Computed values

| Crystal | Case | Method | Remark | Result |
|---|---|---|---|---|
| amorphous indium-zinc oxide (1:3 In:Zn) | O atom (bonded to 1 In and 3 Zn; 2.50 Å from the defect) at an O vacancy holding one H (charge -1; as H on metal; the missing O was bonded to 1 In and 3 Zn; nearest metals Zn at 1.5 Å, Zn at 1.8 Å, In at 2.0 Å, Zn at 2.5 Å and Zn at 3.1 Å) | r2SCAN | such values missed their lab check; a learned potential made the glass; it may ionize in a larger cell; metals trap two of the electrons, and in HSE06 such forms are almost never as stable as charge +1 | nuclear quadrupole coupling constant C_Q of ¹⁷O 2.53 MHz; EFG tensor asymmetry 0.69 |
| diamond cubic Si | substitutional Cu impurity (CuSi), charge +1, spin 1, about C3v symmetry, nucleus: Si with 4 Si at 2.35 to 2.36 Å, 5.94 Å from the atom with the most spin, mean of 6 alike | DD-PBE0 on HSE06 geometries | the ground state is unsure | Voronoi spin population of the atom 0.030 electrons |
| a-In–Ga–Zn–O with cation ratio In:Ga:Zn = 4:2:3 | O atom (bonded to 3 In and 1 Zn at 2.11 to 2.21 Å), defect-free, melt-quenched sample 2 | LAK on r2SCAN geometries | such values missed their lab check; a learned potential made the glass | nuclear quadrupole coupling constant C_Q of ¹⁷O -3.20 MHz |
| HfSiO4 in non-crystalline form | one H2O molecule | rev-vdW-DF2 on r2SCAN+rVV10 geometries | not checked against measurements; a learned potential made the glass; for the intact gas, which may also react with the glass | solution energy at the most stable site (relative to the free gas, negative if bound, median of 5 cells) -1.25 eV |